Simulation summary

zinc metasilicate (ZnSiO₃) [C2/m], under uniaxial strain of +3% in the [010] direction | DFT-LDA | E_strain: 7.917 meV per atom | applied uniaxial stress (σ > 0 for tension): 8.989 GPa
W₃MoO₁₂ [P4/mmm], +1% biaxial strain parallel to (110) | DFT-LDA | E_strain: 3.516 meV per atom | ⟨σ∥⟩ (tension positive): 4.391 GPa
cubic indium germanate, +1% biaxial strain parallel to (110) | MACE-MPA-0 (machine-learned potential) | E_strain: 1.935 meV per atom | ⟨σ∥⟩ (tension positive): 2.798 GPa
AuCuIn [Cmcm], -1% biaxial strain parallel to (001) | PET-MAD-S 1.6 (machine-learned potential) | E_strain: 1.232 meV per atom | ⟨σ∥⟩ (tension positive): -1.157 GPa
InAlP2 [P-4m2], +2% biaxial strain in the (001) plane | PET-OMAD-S (machine-learned potential) | E_strain: 5.386 meV per atom | ⟨σ∥⟩ (tension positive): 1.836 GPa
scandium aluminate (ScAlO₃) [R3], -0.5% biaxial strain parallel to (0001) | DFT (PBEsol) | E_strain: 0.747 meV per atom | ⟨σ∥⟩ (tension positive): -2.240 GPa
GeSiO₄ [Cmmm], shear strain of +3% between the [001] and [010] directions | DFT (PBE) | E_strain: 3.692 meV per atom | shearing stress: 4.447 GPa
CdZnSeTe [P3m1], under uniaxial strain of +2.4% in the [112̄0] direction | DFT (PBE) | E_strain: 2.223 meV per atom | applied uniaxial stress (σ > 0 for tension): 0.883 GPa
HfZr₂NbO₈ [P4̄m2], -2% biaxial strain parallel to (110) | DFT (PBEsol) | E_strain: 12.55 meV per atom | ⟨σ∥⟩ (tension positive): -9.403 GPa
4H-zinc sulfide, +3% biaxial strain parallel to (0001) | CHGNet 0.3.0+D3(BJ) (machine-learned potential) | E_strain: 14.24 meV per atom | ⟨σ∥⟩ (tension positive): 3.757 GPa
Re₂WMoO₁₂ [P4mm], -0.8% biaxial strain parallel to (001) | CHGNet 0.3.0 (machine-learned potential) | E_strain: 2.847 meV per atom | ⟨σ∥⟩ (tension positive): -4.070 GPa
CdZnSSe [Pmm2], under uniaxial strain of +0.8% in the [001] direction | DFT (PBE) | E_strain: 0.173 meV per atom | applied uniaxial stress (σ > 0 for tension): 0.310 GPa
Li₄AgCl₅ [R3̄m], under uniaxial strain of -1% in the [112̄0] direction | DFT-LDA | E_strain: 0.275 meV per atom | applied uniaxial stress (σ > 0 for tension): -0.528 GPa
Ga₄TeSe₃ [P3m1], +2.4% biaxial strain parallel to (0001) | PET-OMat-S+D3(BJ) (machine-learned potential) | E_strain: 8.749 meV per atom | ⟨σ∥⟩ (tension positive): 2.199 GPa
PZT 50/50 (Pb₂ZrTiO₆) [Pmm2], +1.5% biaxial strain in (010), no Poisson relaxation | DFT (PBE) | E_strain: 3.076 meV per atom | ⟨σ∥⟩ (tension positive): 2.484 GPa
InAl₂P₃ [P3m1], under uniaxial strain of -1% in the [11̄00] direction | MACE-MPA-0 (machine-learned potential) | E_strain: 0.754 meV per atom | applied uniaxial stress (σ > 0 for tension): -1.063 GPa